{"compound": "α-cristobalite SiO2(101) with 4.9 single silanols per nm²", "system": "band of the antisymmetric deformation of CH3 bonded to Si (6 modes per cell) at the reacting site before the step O-SiMe3* + SiH2Cl2 → O-SiH2Cl* + SiMe3Cl (earlier: SiMe3(NMe2) binds at O-H and loses NMe2 as HNMe2), 1.6 nm² cell", "method": "r2SCAN+rVV10", "remark": "such values missed their lab check in r2SCAN+rVV10", "harmonic vibrational frequency of the band's lowest mode [cm-1]": 1434, "highest harmonic normal-mode frequency within the band [cm-1]": 1465, "band position in the harmonic approximation with the electric vector perpendicular to the surface [cm-1]": 1460, "harmonic frequency for in-plane polarization [cm-1]": 1449}